| crystal | symmetry | system | functional | remark | result |
|---|---|---|---|---|---|
| amorphous Ta2O5 with 4.7 OH/nm² | - | tetrakis(tert-butoxo)hafnium adsorbed, simulation cell cross-section 1.27 nm² | transition-state theory on r²SCAN+rVV10 | not checked against measurements; crowded by its periodic images; one patch of a glass that a learned potential made; the slab has a lower form | Arrhenius activation energy of molecular desorption at 250 °C 2.30 eV; log10(A_des / s⁻¹) for molecular desorption at 250 °C 22.0; lg(k_des/s⁻¹), molecular desorption, T = 150 °C -5.4; lg(k_des/s⁻¹), molecular desorption, T = 250 °C -0.2; lg(k_des/s⁻¹), molecular desorption, T = 350 °C 3.4; lg(k_des/s⁻¹), molecular desorption, T = 450 °C 5.9 |
| SiMe4 adsorbed on amorphous HfO2 with 6.7 OH per nm² | - | molecular adsorption, coverage 0.84 nm⁻² | r²SCAN+rVV10 | not checked against measurements; one small patch, and a learned potential made the glass | Ead (negative values indicate attraction to the surface) -0.66 eV |
| amorphous InGaZnO4 with a low mass density of 4.75 g cm⁻³ | - | O atom (neighbours Ga at 1.83 Å (which has 3 O), In at 2.03 Å (5 O), Zn at 2.10 Å (4 O); 3.14 Å from the defect) at an O vacancy (charge 0; the missing O was bonded to 1 In, 1 Ga and 1 Zn; nearest metals In at 1.6 Å, Ga at 1.7 Å, Zn at 1.8 Å, In at 3.7 Å and Zn at 4.0 Å) | r²SCAN ΔSCF | not checked against measurements; a learned potential made the glass | XPS chemical shift ΔEb of the O 1s level relative to its mean in the defect-free film -0.46 eV |
| free pair of neutral iron and yttrium atoms | - | lowest-energy electronic solution found, classical scattering integral over the repulsive part of the pair potential, energy as ECM | scalar-relativistic PBE0 | not checked against measurements | transport cross section at 100 eV 3.56 Å²; transport cross section at 300 eV 2.33 Å²; transport cross section at 1000 eV 1.34 Å²; transport cross section at 3000 eV 0.687 Å² |
| free pair of neutral oxygen and iodine atoms | - | lowest-lying state found, central collision (b = 0), energy in the centre-of-mass frame | scalar-relativistic CCSD(T) | not checked against measurements | r_min at 1 eV 1.509 Å; r_min at 3 eV 1.447 Å; r_min at 10 eV 1.322 Å; r_min at 30 eV 1.156 Å; r_min at 100 eV 0.933 Å; r_min at 300 eV 0.695 Å |
| Mo substituting for one Nb atom at a depth of 0.7 Å in Si-terminated NbSi2(10-12) | - | - | RPBE on rescaled rev-vdW-DF2 geometries | the same calculation in rev-vdW-DF2 missed its lab check on pure metals | substitution energy E_sub (Mo on the Nb site, elemental solid reference states) 0.13 eV; energy change on moving the impurity to this site from an equivalent site 4.1 Å below the surface -0.18 eV |
| the reaction Mo(OH)* → Mo* + OH* on Si-terminated Mo5Si3(110) | - | - | r²SCAN+rVV10//rev-vdW-DF2 | the same calculation in rev-vdW-DF2 missed its lab check; an earlier saddle may be higher | activation barrier relative to the adsorbed reactant 0.93 eV |
| the reaction SiF3CH3* → CH3* + SiF3* on Si-terminated tetragonal MoSi2(112) | - | - | optB88-vdW//rev-vdW-DF2 | the same calculation in rev-vdW-DF2 missed its lab check | activation barrier relative to the adsorbed reactant 1.61 eV; transition-state energy referenced to the vapor-phase reactant 1.22 eV |
| an isolated pair of neutral Mn and Ta atoms | - | lowest electronic state found, relative to the separate atoms | scalar-relativistic LDA | not checked against measurements; lacks spin-orbit coupling, which matters here | pair interaction energy at an interatomic distance of 1.6 Å -3.298 eV; pair interaction energy at an interatomic distance of 1.8 Å -5.000 eV; pair interaction energy at an interatomic distance of 2 Å -4.509 eV |
| h-boron nitride | P63/mmc | B vacancy (V_{B}), at the measured lattice, charge -2, spin 1/2, about Cs symmetry, nucleus: B with 3 N at 1.43 to 1.45 Å, 3.78 Å from the atom with the most spin, mean of 2 alike | PBEsol on HSE06 geometries | - | a_iso(¹¹B) 2.60 MHz; ¹¹B anisotropic hyperfine constant b (A∥ = a + 2b) 0.57 MHz; boron-11 quadrupole coupling constant (QCC) 3.42 MHz; integrated spin magnetization in the atom's Voronoi volume 0.002 electrons |
| hydroxylated α-quartz SiO2(0001) surface with a geminal silanol density of 9.7 OH/nm² | - | etch step (*O)2Si(OH)2 + HF(g) + HF(g) → (*O)2SiF(OH) + HF(g) + H2O(g) (HF replacing OH, with a second HF as the proton's relay), 1.44 nm^2 surface supercell | ωB97M-V//r²SCAN+rVV10 | not checked against measurements | total co-adsorption energy of the two molecules in the initial state, negative for binding -0.83 eV; net reaction energy including product desorption, relative to the separated reactants -0.09 eV; ΔE_rxn (separated reactants → adsorbed products, before desorption) -1.15 eV; energy to desorb both gaseous products 1.06 eV |
| 4H-silicon carbide | - | native C interstitial (C_{i}), total magnetic moment 1 μB for q = -1 and 0 μB for q = -2 | HISS | such barriers missed their lab check, and real ones can be far lower | ΔEb for electron capture, q = -1 (classical, from potential energy curves along the configuration coordinate) 0.00 eV; Marcus electron-capture barrier, q = -1 0.00 eV |
| layered hexagonal phase of GaN containing calcium at 8.33% and titanium at 8.33% of the cation sites, constrained to stay flat | - | zero external stress, random alloy modelled by one Ga40Ca4Ti4N48 SQS | r²SCAN+rVV10 | not checked against measurements | relative energy (wurtzite phase = 0) 350.2 meV per formula unit |
| Heusler LiRhGa2 | - | - | r²SCAN + Boltzmann transport with electron-phonon scattering | this method missed its lab check | resistivity due to electron-phonon scattering at 295 K 16.5 uOhm cm; electron mean free path at 295 K, ρλ/ρph 4.96 nm |
| gas-phase dissociative electron attachment e⁻ + SeH(NMe2) → SeH + NMe2⁻ | - | - | ωB97M-V//ωB97X-D3(BJ) | not checked against measurements | thermochemical reaction threshold ΔE(0 K) 1.51 eV |
| clean Ru(0001) surface versus an a-HfO2 surface with 6.7 OH groups per nm² | - | initial uptake of tetrakis(tert-butoxo)hafnium after the inhibitor acetylacetone (enol) (100 Pa; a full layer wherever it stays), at 10 Pa precursor | transition-state theory on rev-vdW-DF2//r²SCAN+rVV10 (no better than guessing on published processes) | this method missed its lab check on sticking probabilities; first steps on ideal surfaces, not a film's selectivity; one patch of a glass that a learned potential made; the limits are for a further step that takes 1 s or no time; this approach missed its lab check on selectivity; uptake on HfO2 may be too low | lower bound on the uptake rate on Ru(0001) relative to that on HfO2 at 150 °C, as log10 32.8; lower bound on the uptake rate on Ru(0001) relative to that on HfO2 at 250 °C, as log10 27.4; upper estimate of log10 of the uptake rate on Ru(0001) relative to HfO2 at 150 °C 42.0; upper estimate of log10 of the uptake rate on Ru(0001) relative to HfO2 at 250 °C 34.8 |